First-principles data

β-rhenium dioxide by DFT (r2SCAN) → field gradient Vzz (Re) -1.92 ×10²¹ V/m², field gradient's asymmetry (Re) 0.97, quadrupole coupling size (Re) 90.1 MHz, highest NQR line (Re) 23.9 MHz, field gradient Vzz (O) -7.86 ×10²¹ V/m², field gradient's asymmetry (O) 0.59
Ba4AgAl (space group #123) by r2SCAN+rVV10 → formation energy -0.14 eV per atom
Pd6CuZn2 (space group Fmmm) by DFT (r2SCAN) → absorption of a small sphere in water (400 to 700 nm) 21 μm²/μm³, absorption of a small sphere in water (700 to 1350 nm) 5.1 μm²/μm³
Y4BiTeSe2 (space group #10) by r2SCAN+rVV10 → formation energy -1.69 eV per atom
Ag3SiTe4 (space group I-42m) by r2SCAN+rVV10 → field gradient Vzz (Si) 0.02 ×10²¹ V/m², field gradient Vzz (Te) 37.6 ×10²¹ V/m², field gradient's asymmetry (Te) 0.09
ordered Mg0.5Hg0.5SeO4 (space group #12) by DFT (r2SCAN) → mean Bader charge (Mg) 1.79 e, mean Bader charge (Hg) 1.25 e, mean Bader charge (Se) 3.01 e, mean Bader charge (O) -1.13 e
ordered AgGe0.5Si0.5Te2 (space group #42) by r2SCAN+rVV10 → hole mass (along a) 0.18 m_e, hole mass (along c) 0.66 m_e, hole mass (along b) 2.4 m_e
CeCd(AsO4)2 (space group #119) by DFT (r2SCAN) → nearest neighbours (As–O) 1.69 Å, nearest neighbours (Ce–O) 2.30 Å, nearest neighbours (Cd–O) 2.33 Å